| compound | space group | case | method | result |
|---|---|---|---|---|
| SnBiSbTe4 | R3m | sheet, 1 layer | rev-vdW-DF2 | mean distance to the nearest neighbour 3.090 Å; height between the outermost atoms 11.22 Å; lattice constant a 4.381 Å |
| (1 1 0) ordered Mg₀.₇₅Zn₀.₂₅O surface | P4/mmm | 6.3 Å slab | PBEsol | mean distance to the nearest neighbour 2.098 Å; distance between the film's outermost nuclei 4.346 Å; shortest distance between two atoms 2.078 Å |